crystal  system  method  remark  charge state stable throughout the band gap of GaN [e]
interface-adjacent H interstitial in the SiO2/GaN(1-100) heterostructure  3.3 Å from interface 1 in a-SiO2, bonded to 1 O for q = +1 and to 1 Si for q = -1  r2SCAN  one site in one model; shallow levels aren't counted; its depth differs with its charge  1